Calculated properties

DFT (PBEsol) predicts that a neutral V(O) center in tetragonal GeO₂ (Ge-rich limit, 24-atom supercell) has a formation energy of 2.0 eV.
HSE03 predicts that the (100) surface of Sr₂GaTaO₆ (I4/m, tetragonal) (film thickness 11.1 Å) has an ionization potential of 6.7 eV.
PBE+D3(BJ) gives a 2D slab of ordered In₀.₅Ga₀.₅S (R3m, rhombohedral) (number of layers: 1) a mean distance to the nearest neighbour of 2.445 Å, a height between the outermost atoms of 4.945 Å and a lattice constant a of 3.724 Å.
EAM (force field) gives the (110) surface of CoPd₂Ni₂ (I4mm, tetragonal) (film thickness 5.6 Å) a surface energy of 1.7 J/m2.
PBE+D3(BJ) predicts that HfSeTe (P3m1, trigonal) has a lattice constant a of 3.793 Å, a lattice constant c of 6.375 Å, a density of 8.052 g/cm³, a mean distance to the nearest neighbour of 2.732 Å and a mean spacing of the layers of 6.375 Å.
revPBE predicts that the (010) surface of Pd₂Zn (Pnma, orthorhombic) (film thickness 4.2 Å) has a density of states within about 0.2 eV of the Fermi level of 0.475 states/eV per atom.
DFT (r2SCAN) predicts that the (100) surface of ordered In₀.₈Al₀.₂As (I4̄m2, tetragonal) (film thickness 4.3 Å) (remark: doubtful: it includes the strain energy of another functional's geometry) has a surface energy of 0.5 J/m2.
DFT (r2SCAN) gives a neutral V(Ga) center (site 2 of 2) in Sc₃Ga₂AlN₆ (Cm, monoclinic) (supercell of 36 atoms) a calculated widest gap near the Fermi level of 1.688 eV.
DFT (PBEsol) gives the (100) surface of ordered ZnSe₀.₂Te₀.₈ (I4̄, tetragonal) (film thickness 14.2 Å) a surface energy of 0.6 J/m2.
DFT (PBEsol) gives the (110) surface of pyrite-type NiS2 (Pa-3) (7.8 Å film) a mean distance to the nearest neighbour of 2.124 Å, a distance between the film's outermost nuclei of 7.626 Å and a shortest distance between two atoms of 2.040 Å.
DFT (PBE) gives a 2D slab of LaTe₃ a calculated band gap of 0.0 eV.
DFT (LDA) predicts that ordered In₀.₄Al₀.₄Ga₀.₂As (C2, monoclinic) has an electron effective mass of 0.05 m_e.
DFT (PBE) gives a neutral B interstitial in hcp Ru (P63/mmc) (36-atom cell, from the pure elements) a formation energy of 1.1 eV.
As measured, ZrTiO4 (Pbcn) has a formation enthalpy of -2024.1 kJ/mol (298 K). DFT (PBE) gives ordered Zr₀.₅Ti₀.₅O₂ (I4̄m2, tetragonal) a formation energy of -3.2 eV/atom.
PET-MAD-S 1.6 (machine-learned potential) predicts that Cs2HgTeS (Pmc21) has a formation energy of -1.0 eV/atom.
In the lab, bulk PbTe (rocksalt, Fm-3m) shows a smallest direct gap of 0.32 eV (300 K, direct). HSE06@PBE gives the (001) surface of rock-salt PbTe (Fm-3m) (13.1 Å film) a calculated smallest direct gap of 1.549 eV.